DFT results

vacuum-separated ZrO2 (001) slab containing 6 cation planes and constructed from the non-centrosymmetric orthorhombic structure (space group Pca2_1), polar c axis, 1 HF adsorbed on each surface per 27 Å² cell, surfaces labeled by the as-cut polarization
functional: LDA on r2SCAN+rVV10 geometries
remark: not checked against measurements; the film left that phase as it relaxed, and what it became depends on the search; rough, as the bare film leaves this phase
E_ads per HF on the clean slab (negative if exothermic): -2.682 eV

vacuum-separated Hf0.5Zr0.5O2 (100) slab containing 6 cation planes and constructed from the nonpolar orthorhombic structure (space group Pbcn), cations ordered in alternating Hf and Zr planes, 1 H2O added to each face of the 30 Å² surface cell, Miller indices for a 4.9 × 5.7 × 5.2 Å cell
functional: r2SCAN on r2SCAN+rVV10 geometries
remark: the same calculation in r2SCAN+rVV10 missed its lab check; the bare film is only metastable
E_ads per H2O on the clean slab (negative if exothermic): -2.056 eV

T-phase (P42/nmc) HfO2 (110) film with 8 layers of metal ions and vacuum on both sides, both surfaces with 2 × (2 F in place of one O) per 26 Å² cell each, indexed to a 3.6 Å × 3.6 Å × 5.2 Å cell
functional: one-shot HSE06 on r2SCAN+rVV10 orbitals and geometries
remark: not checked against measurements; the bare film is only metastable; it may have no barrier to the lower form; only metastable
surface reaction energy for HF on the bare film, per O swapped for 2 F with H2O eliminated (negative if downhill): -2.587 eV
ionisation energy change ΔIE from the bare film (bulk band-edge reference, two-face average): 0.00 eV